* NbTeSe$_4$ in C2/c, monoclinic: rev-vdW-DF2 ΔE$_f$ -0.34 eV atom⁻¹